At the r2SCAN+rVV10 level, InAgRb2Cl6 (R-3) shows an in-plane (ab) hole effective mass of 0.95 m₀ and an effective mass of holes in the c direction of 0.94 m₀.

According to r2SCAN+rVV10, ZrAu2Cs2Te4 (C222) has a b-axis hole effective mass of 0.58 m₀, a m_h* along a of 1.1 m₀ and an effective mass of holes in the c direction of 1.7 m₀.

At the r²SCAN level, CsS2O4 (P21/c) shows an effective mass of holes in the c direction of 3.9 m₀ and a b-axis hole effective mass of 20 m₀.

At the r2SCAN+U level, Mn2VO7P (Cm) shows a hole effective mass at 14 degrees from the direction perpendicular to the ab plane of 1.6 m₀, a b-axis hole effective mass of 2.3 m₀ and an effective mass of holes at 14° to the a-axis of 4.5 m₀.

At the r2SCAN+U level, dwornikite (NiSO4·H2O) shows an effective mass of holes at 2° to the c-axis of 2.2 m₀ and a b-axis hole effective mass of 2.8 m₀.

At the r2SCAN+rVV10 level, AuKS2 (P4/mbm) shows an in-plane (ab) hole effective mass of 1.8 m₀ and an effective mass of holes in the c direction of 2.8 m₀.

According to r²SCAN, Ca2(OH)2IBr (Cm) has a b-axis hole effective mass of 0.34 m₀.

At the r²SCAN level, Sc2DyTl3S6 (C2/m) shows a hole effective mass perpendicular to the ab plane of 0.18 m₀, a m_h* along a of 0.73 m₀ and a b-axis hole effective mass of 0.73 m₀.

According to r²SCAN, CmTaO4 (C2/c) has a hole effective mass at 6 degrees from the direction perpendicular to the ab plane of 11 m₀, a b-axis hole effective mass of 31 m₀ and an effective mass of holes at 6° to the a-axis of 35 m₀.

According to r2SCAN+rVV10, Li4GaBr5 (P3m1) has an in-plane (ab) hole effective mass of 4.9 m₀.

According to r²SCAN, Ni4ZrHf2Sb4 (I-42m) has an in-plane (ab) hole effective mass of 0.54 m₀ and an effective mass of holes in the c direction of 2.6 m₀.

At the r²SCAN level, α-rubidium oxalate shows a hole eff. mass (3° from [10−1]) of 13 m₀, a b-axis hole effective mass of 21 m₀ and a hole eff. mass (19° from [101]) of 39 m₀.

According to r²SCAN, YDyLi2S4 (P2/m) has an effective hole mass m_h along the reciprocal axis a* of 0.45 m₀, a b-axis hole effective mass of 2.2 m₀ and an effective mass of holes in the c direction of 2.2 m₀.

According to r2SCAN+rVV10, SnScKBr6 (P-31c) has an in-plane (ab) hole effective mass of 7.6 m₀ and an effective mass of holes in the c direction of 11 m₀.

At the r2SCAN+rVV10 level, C10H10CdCl2N2 (P2_1/c) shows a m_h* along a of 0.91 m₀, a hole effective mass perpendicular to the ab plane of 17 m₀ and a b-axis hole effective mass of 30 m₀.

According to r2SCAN+rVV10, Cs5PS4Cl2 (Amm2) has a m_h* along a of 1.3 m₀.

According to r²SCAN, BaLiBO3 (P2_1/c) has a b-axis hole effective mass of 2.0 m₀, a hole effective mass at 13 degrees from the direction perpendicular to the ab plane of 2.5 m₀ and an effective mass of holes at 13° to the a-axis of 24 m₀.

At the r2SCAN+rVV10 level, MnLaCsTe3 (Cmcm) shows a m_h* along a of 2.0 m₀, a b-axis hole effective mass of 2.9 m₀ and an effective mass of holes in the c direction of 3.9 m₀.

At the r2SCAN+rVV10 level, Li2NaAsI6 (R3) shows an in-plane (ab) hole effective mass of 2.8 m₀ and an effective mass of holes in the c direction of 1.5 m₀.

At the r²SCAN level, PtK2F8 (C2/m) shows an effective mass of holes in the c direction of 18 m₀.

According to r²SCAN, YbSrSi4N7 (P6_3mc) has an in-plane (ab) hole effective mass of 7.3 m₀ and an effective mass of holes in the c direction of 0.84 m₀.

At the r²SCAN level, Ca2Rb3F7 (I4/mmm) shows an in-plane (ab) hole effective mass of 12 m₀ and an effective mass of holes in the c direction of 42 m₀.

According to r²SCAN, chalcopyrite Ga2AsP (I-42d) has an in-plane (ab) hole effective mass of 0.39 m₀ and an effective mass of holes in the c direction of 0.40 m₀.

According to r2SCAN+U, MnFr3F6 (I4/mmm) has an in-plane (ab) hole effective mass of 14 m₀ and an effective mass of holes in the c direction of 0.91 m₀.